Simulation summary

| Crystal | Symmetry | Theory | Remark | Maximum zone-center phonon frequency (no LO-TO splitting) [cm^-1] |
|---|---|---|---|---|
| tetragonal RuCoSi₄ | P4/mmm, No. 123 | SevenNet-0 (machine-learned potential) | without LO-TO splitting | 344 |